Simulation summary

orthorhombic CaZrNb2B8 (Immm)
functional: r2SCAN
softest optical mode frequency at q = 0 (negative if unstable): 170.4 cm-1